First-principles data

compound	case	theory	remark	result
antiparallel bilayer of SnS2 on GaSe midway between AbbA BaC and AbbA CbA stacking	anion positions in capital letters, lowest plane first, strained to remove the lattice mismatch	HSE06-D3(BJ) on r2SCAN+rVV10 geometries	not checked against measurements; sensitive to the layer spacing, which this method didn't relax	energy relative to AbbA BaC stacking 21.71 meV per unit cell
antiparallel bilayer of PtSe2 on GaSe with its upper layer shifted 7/12 of the cell's long diagonal from AbbA AcB stacking	sites lettered from the bottom, anions in capitals, strained to a common lattice, AbbA BaC is at 1/3	r2SCAN+rVV10	not checked against measurements	energy relative to AbbA BaC stacking 10.40 meV per unit cell; interlayer spacing between the facing atomic planes 3.238 Å; electrostatic potential step (vacuum above minus below) -166.2 mV
antiparallel bilayer of CdI2-type PbCl2 on InSe in AbbA AcB stacking	anion positions in capital letters, lowest plane first, strained to remove the lattice mismatch	r2SCAN+rVV10	not checked against measurements	energy relative to AbbA BaC stacking 77.08 meV per unit cell; interlayer spacing between the facing atomic planes 3.766 Å; electrostatic potential step (vacuum above minus below) 18.2 mV
an antiparallel bilayer of SnS2 on GaS in AbbA AcB stacking	sites lettered from the bottom, anions in capitals, strained to a common lattice	optB86b-vdW	not checked against measurements; sensitive to the choice of valence shells	energy relative to AbbA BaC stacking 69.35 meV per unit cell; interlayer spacing between the facing atomic planes 3.692 Å
antiparallel bilayer of ZrS2 on GaSe midway between AbbA BaC and AbbA CbA stacking	anion positions in capital letters, lowest plane first, strained to remove the lattice mismatch	r2SCAN+rVV10	not checked against measurements	energy relative to AbbA BaC stacking 7.69 meV per unit cell; interlayer spacing between the facing atomic planes 3.270 Å; electrostatic potential step (vacuum above minus below) -69.0 mV
an antiparallel bilayer of PtS2 on GaS in AbbA AcB stacking	sites lettered from the bottom, anions in capitals, strained to a common lattice	LDA	not checked against measurements	energy relative to AbbA BaC stacking 61.39 meV per unit cell; interlayer spacing between the facing atomic planes 3.658 Å; electrostatic potential step (vacuum above minus below) -64.0 mV
antiparallel bilayer of HfS2 on GaS with its upper layer shifted 1/6 of the cell's long diagonal from AbbA AcB stacking	sites lettered from the bottom, anions in capitals, strained to a common lattice, AbbA BaC is at 1/3	r2SCAN+rVV10	not checked against measurements	energy relative to AbbA BaC stacking 34.60 meV per unit cell; interlayer spacing between the facing atomic planes 3.454 Å; electrostatic potential step (vacuum above minus below) -68.1 mV
HfSe2 on GaSe (antiparallel heterobilayer, AbbA AcB stacking)	anion positions in capital letters, lowest plane first, strained to remove the lattice mismatch	r2SCAN+rVV10	not checked against measurements	energy relative to AbbA BaC stacking 62.59 meV per unit cell; interlayer spacing between the facing atomic planes 3.833 Å; electrostatic potential step (vacuum above minus below) -94.8 mV